Calculated properties

Calculations on the point defect Na_C in diamond (carbon) (defect charge 0, electron spin 3/2, local symmetry close to Td) with DD-PBE0 on HSE06 geometries yield a net spin magnetization summed over all C sites of 2.84 electrons and a net spin magnetization summed over all Na sites of 0.16 electrons.
Calculations on a Si_C-Sc_Si pair in 4H-silicon carbide in P63mc (4H, charge 0, S = 1/2, quasi-cubic C and Si sites, approx. C_3v symmetry) with PBEsol on HSE06 geometries yield a net spin magnetization summed over all C sites of 0.30 electrons, a net spin magnetization summed over all Sc sites of 0.15 electrons and a net spin magnetization summed over all Si sites of 0.55 electrons.